First-principles data

HISS gives an O vacancy with added H and F near the interface of amorphous Al2O3 on amorphous InGaZnO4 (6.4 Å into the amorphous InGaZnO4 from interface 1) (remark: one site in one model; the defect moves or rebonds away from this site; a lower structure may be missing; not checked against measurements) a passivation reaction energy (negative if exothermic) exchanging atoms with H2 molecules and F2 molecules (Fermi level at mid-gap of amorphous InGaZnO4) of -4.13 eV and a passivation reaction energy (negative if exothermic) from HF (Fermi level at mid-gap of amorphous InGaZnO4) of -1.08 eV.

HISS gives a complex of an O vacancy with extra H and F near the SiO<sub>2</sub>/InGaZnO<sub>4</sub> interface (both amorphous, model 2) (depth in a-SiO<sub>2</sub> = 0.4 Å, relative to interface 1) (remark: one site in one model; includes a wider rearrangement of the stack; its depth differs with its charge; not checked against measurements) a passivation reaction energy (negative if exothermic) exchanging atoms with H2 molecules and F2 molecules (Fermi level at mid-gap of amorphous InGaZnO4) of -7.31 eV and a passivation reaction energy (negative if exothermic) from HF (Fermi level at mid-gap of amorphous InGaZnO4) of -4.27 eV.